Computed values

formula & symmetry & system & method & remark & result \\
\hline
amorphous phase of In-Ga-Zn-O with 1:3:6 cation stoichiometry & - & Ga atom (neighbours O at 1.83, 1.86 and 1.92 Å; H at 1.59 Å; nearest metal Zn at 3.02 Å; 1.59 Å from the defect) at an O vacancy holding one H (charge 0; as H on metal; the missing O was bonded to 2 Ga and 2 Zn; nearest metals Ga at 1.8 Å, Ga at 2.1 Å, Zn at 2.5 Å, Zn at 2.9 Å and Zn at 2.9 Å) & DFT (r2SCAN) & not checked against measurements; a learned potential made the glass; this method's Ga and In couplings were 30 to 70% too small in two measured radicals; the isotropic part lacks core polarization; this form is never the stable one in HSE06 & ⁶⁹Ga isotropic hyperfine coupling constant 209 MHz; principal hyperfine parameter Aii(⁶⁹Ga), smallest by absolute value 199 MHz; principal value of A(⁶⁹Ga) with the second-largest magnitude 200 MHz; principal ⁶⁹Ga hyperfine coupling constant of largest magnitude 228 MHz \\
wurtzite GaN & P63mc & Zn on Ga's site next to Zn on Ga's site, in its lowest form at each charge & hybrid DFT (HSE06) & it may have changed its form; not checked against measurements & strain-induced shift in formation energy under +2% in-plane biaxial strain on (001), charge state q = 0 -119 meV \\
monoclinic hafnium oxide & - & F replacing O neighboring In replacing Hf, 3-coordinate O site, mean O–Hf bond length 2.08 Å, spin-only moments 1 μB (charge -1) and 0 μB (charge -2) & hybrid DFT (HSE06) & one charge is never the lowest (negative U); it has rearranged away from the named sites; such energies were too low in their lab check & vertical electron photoionization energy of the defect in charge state -2 3.37 eV \\
amorphous Ga-Zn oxide (Ga:Zn = 1:1) & - & Zn atom (bonded to 4 O at 1.90 to 2.14 Å), defect-free, quenched sample 7 & LAK on r2SCAN geometries & such values missed their lab check; a learned potential made the glass & ⁶⁷Zn quadrupole coupling C_Q (eQV_zz/h) -31.4 MHz \\
gaseous Sr(OH) & - & name: hydroxostrontium & binary-encounter-Bethe (BEB) theory on G0W0 levels//ωB97X-D3(BJ) & this method missed its lab check & peak value of the total electron ionisation cross-section Q_ion 7.69 Å² \\
iridium oxide (IrO2) & P42/mnm & I interstitial defect, minimum-energy I site, neighbors: 3 O and 1 Ir, with Ir dislodged from host lattice sites & DFT (r2SCAN) & - & ħω_min of the three I normal modes (frozen host) 23 meV; intermediate ħω of the three localized I modes in a rigid host lattice 29 meV; highest I vibrational frequency ħω in the rigid-lattice approximation 31 meV \\
ruthenium (Ru) & P63/mmc & random distribution of Ti on the Ru sublattice, 3.1 defects per 100 lattice sites & LDA on PBEsol geometries & - & DOS at EF 0.79 states/(eV atom) \\
zinc selenide (ZnSe) & - & Se-on-Zn antisite, M_tot = 0 μ_B at q = 0, M_tot = 1 μ_B at q = -1 & DD-r2SCAN & - & transition level ε(−1/0) measured from the VBM 1.97 eV; transition level ε(−1/0) measured down from the CBM 0.84 eV \\
amorphous Hf2Si2O5N2 network & - & reaction Si-N + H2 → Si-H + H-N of one molecule with one Si-N bond, at one 1.68 Å bond picked for a low transition state, with the attacked Si bonded to 2 O and 2 N, and the leaving N to 2 Si and 1 Hf at angles of 121° and 128° to the bond & rev-vdW-DF2 on r2SCAN+rVV10 geometries & the same calculation in r2SCAN+rVV10 missed its lab check on reaction energies; a learned potential made the glass; other bonds change too; the search is unsure in glasses with a metal; the attacked bond doesn't fully break & energy of reaction from the separated gas molecule and glass, negative when energetically favored 0.40 eV \\
SiHCl3* → SiCl3* + H* on Si-terminated IrSi(011) (b < a < c) with 5.1 F nm⁻² preadsorbed & - & A = 1.57 nm² & harmonic transition-state theory on rev-vdW-DF2 & this method missed its lab check on clean surfaces' barriers; may be too fast, as any rise to the separated fragments isn't counted & lg(k_fwd/s⁻¹) at 200 °C 8.4; lg(k_fwd/s⁻¹) at 300 °C 9.1; lg(k_fwd/s⁻¹) at 400 °C 9.5 \\
Al(C2H5)2I adsorbate on Al3Ti(110), Al-terminated & - & - & rev-vdW-DF2 & this method missed its lab check on binding energies; some starts fell apart, so it may be short-lived & adsorption Gibbs free energy ΔG_ads(T, p) at T = 200 °C and p = 10 Pa, harmonic approximation -0.02 eV; adsorption Gibbs free energy ΔG_ads(T, p) at T = 300 °C and p = 10 Pa, harmonic approximation 0.26 eV \\
thermal ALD of NiSi on Ni/Si-terminated NiSi(010) (axes b < a < c) from Ni(Me-amd)2, then SiH2Cl2 & - & doses: 10 Pa for 2 s then 100 Pa for 10 s, with 5 s purges, Me-amd: N,N'-dimethylacetamidinate & a mean-field microkinetic model on optB88-vdW//rev-vdW-DF2 (worse than guessing on published processes) & this model missed its lab check; growth from the precursor alone may be false; the precursor already loosens a ligand as it lands; the model has no sink for the precursor's carbon, so any that stays limits growth; some by-products' volatility is assumed; saturation is unsure, as dense layers rebuild the surface; self-limited growth, off the film's composition, with solid Si3N4 favoured; not yet steady & net GPC (Ni, 100 °C) 0.71 atoms/nm²; net GPC (Si, 100 °C) 0.41 atoms/nm² \\
C & Fd-3m & Nb on C's site, net spin 1 μB at charge 0 and 2 μB at charge -1 & hybrid DFT (HSE06) & such energies were too low in their lab check & vertical optical emission energy, conduction band to defect, charge 0 before capture 1.56 eV; vertical electron photoionization energy of the defect in charge state -1 1.66 eV; vertical optical emission energy, defect to valence band, charge -1 before capture 3.63 eV; Franck-Condon photoionization energy for hole release from charge 0 3.74 eV \\
amorphous Ga-Zn-O with Ga:Zn = 2:1 & - & O atom (of a hydroxyl; neighbours Ga at 1.90 Å (which has 4 O), Zn at 2.11 Å (5 O), Zn at 2.14 Å (5 O); H at 1.000 Å; 1.0 Å from the defect) at interstitial H (charge +1; as a hydroxyl; nearest metals Ga at 2.3 Å, Zn at 2.4 Å, Ga at 2.5 Å, Ga at 2.5 Å and Zn at 2.6 Å) & HSE06 on r2SCAN geometries & such values missed their lab check; a learned potential made the glass; the sign means little, as η is near 1 & ¹⁷O quadrupolar coupling constant C_Q 4.53 MHz; EFG asymmetry parameter η 0.87 \\
Al,P-codoped polar orthorhombic Hf0.5Zr0.5O2 (Pca2₁) with 3.12% Al and 3.12% P on the cation sites & - & fully relaxed, single Hf15Zr15AlPO64 SQS & HSE06 on r2SCAN+rVV10 geometries & not checked against measurements & calculated band gap (counting any defect levels) 5.49 eV \\
Ge on Si's site near the interface of SiO2 on Si0.75Ge0.25(110) strained to Si & - & 0.6 Å into the amorphous SiO2 from interface 1, at a site bonded to 4 O, Fermi level at the VBM of Si0.75Ge0.25, against Ge and Si & hybrid DFT (HSE06) & one site in one model; not checked against measurements & defect formation energy in charge state 0 3.08 eV \\
(V_O + 2H) defect near the interface of HfO2 with the Ge(001) substrate & - & 0.4 Å into the amorphous HfO2 from interface 1, the upper (001) face of germanium against HfO2 & DFT (r2SCAN) & one site in one model; one charge is only metastable; the passivant doesn't stay bonded at the defect; an unsure charge correction; the same calculation in HSE06 missed its lab check & thermodynamic transition level ε(+3/+2) relative to the Ge valence band maximum -0.44 eV \\
3C-SiC & F-43m & Sn on Si's site next to a vacancy of Si, in the lowest form on its migration path & DFT (PBEsol) & not checked against measurements & relaxation volume of the defect with charge +1, electron chemical potential at the VBM -2.4 Å³; relaxation volume in charge state +1 with the Fermi level at the conduction band minimum -3.1 Å³ \\
ferroelectric Pca2_1 Hf0.5Zr0.5O2(001) film sandwiched between Mo(110) electrodes under short-circuit conditions & - & film of 8 cation layers, cation-ordered alloy, lattice-matched bcc Mo, sharp interfaces and one domain, cubic fluorite as the P = 0 reference, first metal plane of the top electrode made of Ta, P up, toward the top interface & TASK on r2SCAN+rVV10 geometries & not checked against measurements & top-interface electron barrier change from the unmodified interface -0.33 eV \\
atomic O on the Si/Ti-terminated TiSi(210) surface & - & axes b < c < a, 1.0 O atoms/nm², most stable site & r2SCAN+rVV10 on rescaled rev-vdW-DF2 geometries & the same calculation in rev-vdW-DF2 missed its lab check on pure metals & formation energy of adsorbed O from H2O(g) with H2(g) as by-product (negative means exothermic) -1.68 eV \\
MoC & P-6m2 & Pd migration by the vacancy mechanism, on Mo's site, paired with a vacancy of Mo & RPBE on r2SCAN geometries & not checked against measurements; activation energies built on it missed their lab check & in-plane migration barrier, (001) plane 3.15 eV; upper limit on the migration energy for diffusion in all three dimensions 3.42 eV; E_saddle,max (solute hops) − E_min (solute–vacancy pair) 2.83 eV \\
gaseous Ru(CO)4(CNMe) & - & name: tetracarbonyl(methyl isocyanide)ruthenium & binary-encounter-Bethe (BEB) theory on G0W0 levels//ωB97X-D3(BJ) & not checked against measurements & total electron-impact ionization cross section at 50 eV 22.8 Å²; total electron-impact ionization cross section at 70 eV 24.8 Å²; total electron-impact ionization cross section at 100 eV 24.9 Å²; total electron-impact ionization cross section at 200 eV 20.7 Å²; total electron-impact ionization cross section at 500 eV 12.6 Å²; total electron-impact ionization cross section at 1000 eV 7.80 Å² \\
Tb-substituted Pbca ZrO2 (antipolar orthorhombic), Tb/(all cations) = 12.5%, compensating O vacancy site fraction = 3.12% & - & fully relaxed, single Zr28Tb4O62 SQS & HSE06 on r2SCAN+rVV10 geometries & not checked against measurements; a more distorted form of the stress-free polar phase is lower & energy relative to the polar orthorhombic Pca2_1 phase -11.3 meV per formula unit \\
IGZO (InGaZnO4) & P2/m & Hf replacing In neighboring a Ga vacancy, cation-ordered model, 6-fold O-coordinated In site, mean neighbour distance 2.19 Å, spin moment 1 μB at charge +1 and 2 μB at charge 0, higher-energy local minimum at charge +1 & DFT (r2SCAN) & may be a broken-symmetry spin state; one charge is never the lowest (negative U); one charge would lose its carrier to a band & generalized coordinate change ΔQ, charge states +1/0 1.04 amu^½ Å; ΔR_max between charge states +1 and 0 0.06 angstrom \\